| formula | case | theory | remark | avg. ICOHP (Au–Au back bonds, intact), before modification, surface Au binding 1 added Cl [eV] | post-modification mean ICOHP of surviving Au-Au back bonds at surface Au bonded to 1 added Cl [eV] |
|---|---|---|---|---|---|
| initially bare Au(100), after adsorbing 0.7 Cl per nm² | 1.34 nm² cell | r²SCAN+rVV10 | from a provisional projection | -0.71 | -0.64 |